Computed values

MoCoSi in No. 216 was studied in DFT-PBE, where its enthalpy of formation equals -0.21 eV per atom.

Rh was studied in DFT-PBE, where its K_0 equals 258 GPa. When it is measured, the bulk modulus is 271 GPa (fcc).